First-principles data

Q: What does DFT-PBE give for an AuBi4CuSn4(100) slab (#5) (9.9 Å film)?
A: The theoretical band gap is 0.00 eV.

Task: estimate the rev-vdW-DF2 result for Al2BaTe4 (#97) (remark: doubtful: it includes the strain energy of another functional's geometry).
Answer: formation energy -0.90 eV per atom

Task: estimate the DFT-PBEsol result for Mg-site Cu in MgO2Zn (#123) (1 in 8).
Answer: substitution energy 5.18 eV

Q: What does DFT-PBEsol give for an AlAsIn2Sb2(010) slab (#44) (19.9 Å film)?
A: The surface energy is 0.46 J/m².

Task: estimate the DFT (LDA) result for a neutral Sb-site vacancy (site 4 of 5) in Al6AsSb5 (#6) (24-atom cell, from the pure elements) (remark: doubtful: it includes the strain energy of another functional's geometry).
Answer: formation energy 3.65 eV

Task: estimate the DFT (LDA) result for BMnV (#69).
Answer: theoretical band gap 0.00 eV

Q: What does DFT-PBE give for a neutral Ga-site vacancy (site 2 of 2) in AlGa2InSb4 (#25) (under -1.6% of biaxial strain in the (001) plane ({001} on the underlying tetragonal axes), 32-atom cell, from the pure elements) (remark: doubtful: it includes the strain energy of another functional's geometry)?
A: The formation energy is 1.39 eV.

Q: What does r²SCAN+D4 give for the (010) surface of In4AlP3Sb2 (R3m) (4.3 Å film) (remark: doubtful: it includes the strain energy of another functional's geometry)?
A: The surface energy is 0.55 J/m².